1. antiperovskite Mg3BiN: HSE06 calculated VBM–CBM gap 1.26 eV
2. tetragonal AcBiPo in I4/mmm: r2SCAN+rVV10 formation energy ΔEcp relative to the most competing phases -82 meV atom⁻¹, density of states at the Fermi energy 0.23 per eV per atom
3. monoclinic Ca2Mn3O8 in C2/m: r2SCAN+U formation energy from the elements -2.43 eV atom⁻¹
4. Si2H6Te in Pmn21: r2SCAN+D4 formation energy from the elements -0.01 eV atom⁻¹
5. hexagonal Th2Os2I in P6_3/mmc: r2SCAN+rVV10 calculated density 11.59 g cm⁻³, formation energy ΔEcp relative to the most competing phases 135 meV atom⁻¹, cohesive energy 6.78 eV atom⁻¹, density of states at the Fermi energy 0.88 per eV per atom
6. LaTa2O6 in Pmma: r²SCAN calculated density 7.94 g cm⁻³, formation energy ΔEcp relative to the most competing phases 38 meV atom⁻¹, cohesive energy 7.38 eV atom⁻¹, density of states at the Fermi energy 0.34 per eV per atom
7. LiIr2Bi in Fm-3m: a learned potential, on a structure that the potential relaxed and DFT didn't volume after relaxation with a machine-learning interatomic potential instead of DFT 15.44 Å³ per atom, energy of formation ΔEf from a machine-learned interatomic potential at the geometry optimized with that potential rather than DFT 0.179 eV atom⁻¹, machine-learned force field energy above the hull of competing phases (MLFF-optimised geometry, not optimised by DFT) 397 meV atom⁻¹
8. tetragonal YbCoGa5 in P4/mmm: r²SCAN modulus of rigidity (G) 64 GPa, Young's modulus 156 GPa